Computed values

tantalum (Im$\bar{3}$m, #229), substitutional zirconium (Zr$_{Ta}$), on 1 of 32 sublattice sites
functional: GGA-PBE
substitutional energy: 0.51 eV